crystal; case; theory; remark; result
C_Hf defect near the interface between amorphous HfO2 and the amorphous SiO2 beneath it; site in the amorphous SiO2 film, 0.1 Å off interface 2, CN = 7 (O); DFT-HSE06; "one site in one model; a metastable level; includes a wider rearrangement of the stack; not converged with the cell's size; this method missed its lab check"; "E(+1/0) − E_V, with E_V of amorphous HfO2 0.67 eV; E_CBM(a-HfO2) − ε(+1/0) 4.88 eV; E(+1/0) − E_V, with E_V of amorphous SiO2 1.13 eV; E_CBM(a-SiO2) − ε(+1/0) 6.34 eV; E(0/-1) − E_V, with E_V of amorphous HfO2 4.68 eV; E_CBM(a-HfO2) − ε(0/-1) 0.88 eV"
oxygen interstitial close to the amorphous HfO2/amorphous Al2O3 interface; 0.9 Å into the amorphous HfO2 from interface 1, bonded to 1 Hf + 1 O at charge +2, bonded to 2 Al + 1 Hf at charge -2; TASK; "one site in one model; the glass itself may hold the carrier; includes a wider rearrangement of the stack; not converged with the cell's size; the same calculation in HSE06 missed its lab check"; "E(+2/+1) − E_V, with E_V of amorphous HfO2 0.58 eV; E(+1/0) − E_V, with E_V of amorphous HfO2 0.79 eV"